| Crystal | Space group | System | lab value | Method | Calculated smallest direct gap [eV] |
|---|---|---|---|---|---|
| MoWS4 | Pmma | ultrathin sheet, 1 layer thick | bulk Mo0.5W0.5S2 (alloy, P63/mmc): smallest direct gap 1.86 eV (300 K, A exciton transition energy, exciton binding not added) | PBE0@PBE | 3.068 |
| Mo2S3Se | Pm | - | - | HSE06@PBE | 1.999 |
| Au4O3S3(1 0 0) surface | C2 | d_slab = 17.1 Å | - | LDA | 0.276 |
| Cd2CaAs2(11-20) surface | P-3m1 | d_slab = 6.7 Å | - | HSE06@PBE | 0.699 |